r2SCAN+rVV10 run on BaAu5 (P6/mmm) finished: crystallographic density D_x = 14.26 g cm⁻³, formation energy with respect to competing phases = -39 meV per atom, E_coh per atom = 4.01 eV per atom, DOS(E_F) = 0.48 per eV per atom
r2SCAN run on RhCuH2 (P-6m2) finished: crystallographic density D_x = 9.09 g cm⁻³, formation energy with respect to competing phases = 90 meV per atom, E_coh per atom = 3.43 eV per atom, DOS(E_F) = 0.41 per eV per atom
r2SCAN run on ScBeAsSe (P3m1) finished: crystallographic density D_x = 4.50 g cm⁻³, formation energy with respect to competing phases = 93 meV per atom, E_coh per atom = 4.48 eV per atom
r2SCAN+D4 run on Zr2Se (P63/mmc) finished: crystallographic density D_x = 6.64 g cm⁻³, formation energy with respect to competing phases = 49 meV per atom, DOS(E_F) = 0.47 per eV per atom